Calculated properties

1. Ag₂BeGeSe₄ (space group I4̄, No. 82): AM05 theoretical energy gap 0.61 eV
2. Cr₃V₂ (space group I4/mmm, No. 139), +0.5% (110) biaxial strain: r2SCAN out-of-plane strain ε⊥ for the (110) orientation -0.532 %
3. CdBaF₄ (space group Cmc2₁, No. 36): vdW-DF-C09 (remark: doubtful: it includes the strain energy of another functional's geometry) formation energy per atom -3.20 eV per atom
4. HgCu₂GeSe₂Te₂ (space group Fmm2, No. 42), +1.6% (010) biaxial strain: LDA volume 25.4 A^3/atom
5. ordered Mg₀.₂₅Zn₀.₇₅Se (space group Pm, No. 6): HSE06 polycrystalline shear wave velocity 2.296 km s⁻¹, θD from elastic constants 265.3 K
6. Nb₂HfN (space group P4/nmm, No. 129), +3% (001) biaxial strain: OFR2 (remark: doubtful: the average over energy may be far from the value at the Fermi level itself, and can even change the other way) density of states within about 0.2 eV of the Fermi energy 0.653 states/eV per atom
7. Sn₇C (space group P4̄3m, No. 215): EV93 density of states within about 0.4 eV of the Fermi energy 0.322 states/eV per atom
8. MgK₂H₄ (space group I4/mmm, No. 139): r2SCAN (remark: without LO-TO splitting) top zone-centre optical mode 1194 cm-1
9. AlCuPt₂ (space group P4/mmm, No. 123): PBEsol formation energy per atom -0.71 eV per atom
10. ZrK₂Br₅I (space group I4mm, No. 107): PET-MAD-S 1.6 (machine-learned potential) volume 35.2 A^3/atom
11. TiZrHfS₆ (space group P3m1, No. 156), -1.5% uniaxial deformation along [112̄0]: HSE06+D3(BJ) theoretical min. direct gap 1.056 eV, E(ε) − E(0) 2.192 meV/atom, tension-positive uniaxial stress -2.348 GPa
12. AlHfC₂ (space group P4/mmm, No. 123), +1.2% uniaxial deformation along [001]: HISS volume 11.4 A^3/atom
13. Zn₂BeSTe₂ (space group P6₃mc, No. 186): LDA formation energy per atom -0.51 eV per atom
14. TiLiNaF₆ (space group P312, No. 149): r²SCAN+D3(BJ)-ATM ⟨ε∞⟩ 2.308, isotropically averaged refractive index n(λ → ∞) 1.519, optical birefringence (extraordinary minus ordinary) 0.014
15. GaTi₆Si (space group P6̄m2, No. 187): LDA (VWN) density of states within about 0.2 eV of the Fermi energy 0.779 states/eV per atom
16. ordered Sc₀.₆Ga₀.₂Al₀.₂N (space group R3m, No. 160): r²SCAN+SOC theoretical min. direct gap 3.002 eV